Simulation summary

formula & symmetry & case & method & remark & formation enthalpy [eV] \\
\hline
WMoN2 & P3m1 & neutral Mo-on-W antisite, under +1% of biaxial strain in the (0001) plane, 36-atom cell, from the pure elements & PET-OMAD-S (machine-learned potential) & - & -0.45 \\
monoclinic ordered Sn$_{0.3}$Ge$_{0.6}$Si$_{0.1}$ & Cm & neutral vacancy on the tin sublattice (site 2 of 3), 30-atom cell, from the pure elements & DFT-r2SCAN & doubtful: it includes the strain energy of another functional's geometry & 2.75 \\
hexagonal La-Y-Al compound LaYAl$_6$ & P-6m2 & neutral aluminum self-interstitial, 48-atom cell, from the pure elements & DFT-PBEsol & - & 2.25 \\
GaAl7N8 & Cm & neutral Al vacancy (site 6 of 7), 32-atom cell, from the pure elements & DFT-r2SCAN & doubtful: it includes the strain energy of another functional's geometry & 9.35 \\
rhombohedral TaNb$_3$C$_3$ (tantalum niobium carbide) & R3m & neutral vacancy on the tantalum sublattice, under +1.5% of biaxial strain in the (0001) plane (on the ordered crystal's own axes), 28-atom cell, from the pure elements & DFT-r2SCAN & - & 4.56 \\
monoclinic Zr$_2$Ta$_5$C$_7$ (zirconium tantalum carbide) & C2/m & neutral zirconium antisite on the tantalum site (site 3 of 3), 28-atom cell, from the pure elements & DFT-r2SCAN & - & -0.63 \\
tetragonal Y-Pt-Cd compound YPtCd & I4mm & neutral platinum antisite on the cadmium site, 27-atom cell, from the pure elements & DFT (LDA) & doubtful: it includes the strain energy of another functional's geometry & -0.94 \\
In2TeSe & Pmn21 & neutral In vacancy (site 1 of 4), 32-atom cell, from the pure elements & r2SCAN+rVV10 & doubtful: it includes the strain energy of another functional's geometry & 2.19 \\
rhombohedral ordered GaP$_{0.5}$As$_{0.5}$ & R3m & neutral phosphorus antisite on the arsenic site (site 1 of 2), 32-atom cell, from the pure elements & DFT (LDA) & doubtful: it includes the strain energy of another functional's geometry & -0.13 \\
InGa4AlP6 & P3m1 & neutral Al-on-P antisite (site 2 of 6), 36-atom cell, from the pure elements & DFT-r2SCAN & - & 2.92 \\
trigonal In$_2$AlSb$_3$ (indium aluminum antimonide) & P3m1 & neutral vacancy on the aluminum sublattice, 24-atom cell, from the pure elements & DFT-r2SCAN & doubtful & 2.57 \\
Ga3AlN2As2 & P3m1 & neutral As vacancy (next to 3 Al and 1 Ga), 32-atom cell, from the pure elements & vdW-DF-C09 & doubtful: it includes the strain energy of another functional's geometry & 1.76 \\
rhombohedral ordered Cd$_{0.75}$Hg$_{0.25}$Se & R3m & neutral vacancy on the mercury sublattice, 32-atom cell, from the pure elements & PET-OMat-S (machine-learned potential) & - & 2.03 \\
cubic cerium dioxide & - & neutral vacancy on the cerium sublattice, 24-atom cell, Ce-rich & SevenNet-l3i5 (machine-learned potential) & - & 16.63 \\
monoclinic Cr$_5$Te$_8$ & - & neutral chromium self-interstitial, 26-atom cell, Te-rich & DFT (LDA) & doubtful: it includes the strain energy of another functional's geometry & 0.88 \\
trigonal Sn$_2$HfS$_5$Se & P3m1 & neutral sulfur antisite on the selenium site, 36-atom cell, from the pure elements & PBE+D3(BJ) & - & -0.36 \\
CdHgSTe & P3m1 & neutral Te-on-S antisite, 36-atom cell, from the pure elements & DFT-PBE & - & -0.01 \\
monoclinic ordered Pt$_2$Ge$_{0.5}$Si$_{0.5}$ & C2/m & neutral platinum antisite on the germanium site, 24-atom cell, from the pure elements & DFT-PBE & - & 2.35 \\
K2PtCl6-type WRb$_2$Cl$_6$ & - & neutral rubidium self-interstitial, 36-atom cell, from the pure elements & DFT-PBE & doubtful: it includes the strain energy of another functional's geometry & 0.45 \\
trigonal Ta-W-Al compound TaWAl$_{10}$ & P312 & neutral tantalum antisite on the aluminum site (site 2 of 5), 36-atom cell, from the pure elements & MACE-MPA-0 (machine-learned potential) & - & -0.48 \\
spinel Zn2SnO4 & Fd-3m & neutral Zn-on-Sn antisite, 28-atom cell, from the pure elements & DFT-r2SCAN & - & 3.48 \\
monoclinic HfSn$_3$O$_8$ (hafnium tin oxide) & P2/m & neutral vacancy on the oxygen sublattice (site 4 of 4), 24-atom cell, from the pure elements & DFT-PBE & - & 4.21 \\
triclinic ordered Sb$_2$Se$_{1.5}$Te$_{1.5}$ & P-1 & neutral vacancy on the antimony sublattice (site 2 of 2), 30-atom cell, from the pure elements & DFT-PBE & doubtful: it includes the strain energy of another functional's geometry & 1.34 \\
spinel CdIn2O4 & Fd-3m & neutral Cd vacancy, 28-atom cell, from the pure elements & revPBE+D3(BJ) & doubtful: it includes the strain energy of another functional's geometry & 5.96 \\
In3GaSe4 & P3m1 & neutral Se vacancy (site 1 of 4), 32-atom cell, from the pure elements & DFT (LDA) & doubtful: it includes the strain energy of another functional's geometry & 2.36 \\
trigonal GeSi$_5$C$_6$ & P3m1 & neutral vacancy on the carbon sublattice (site 1 of 6), 48-atom cell, from the pure elements & DFT-r2SCAN & - & 2.96 \\
trigonal InGa$_2$As$_3$ (indium gallium arsenide) & P3m1 & neutral gallium antisite on the arsenic site (site 3 of 6), 36-atom cell, from the pure elements & PBE+D3 & doubtful: it includes the strain energy of another functional's geometry & 2.00 \\
orthorhombic Ta-W-Mo-Al compound Ta$_2$WMoAl$_{12}$ & Pmmm & neutral vacancy on the aluminum sublattice (site 2 of 6), 32-atom cell, from the pure elements & DFT-PBEsol & - & 1.16 \\
hexagonal InTi$_4$C$_2$Sb & P-6m2 & neutral titanium antisite on the antimony site, 32-atom cell, from the pure elements & DFT-r2SCAN & doubtful: it includes the strain energy of another functional's geometry & 0.72 \\
orthorhombic K$_2$TaNbO$_6$ (potassium tantalum niobium oxide) & Amm2 & neutral oxygen self-interstitial, 30-atom cell, from the pure elements & rVV10 & doubtful: it includes the strain energy of another functional's geometry & 1.73 \\
orthorhombic ordered Hf$_{0.25}$Ti$_{0.75}$O$_2$ & Cmmm & neutral vacancy on the titanium sublattice (site 1 of 2), 24-atom cell, from the pure elements & PET-OMat-S (machine-learned potential) & - & 14.69 \\
rhombohedral ordered Ge$_{0.75}$Si$_{0.25}$ & R-3m & neutral germanium antisite on the silicon site, 72-atom cell, Si-rich & RPBE & doubtful: it includes the strain energy of another functional's geometry & -0.01 \\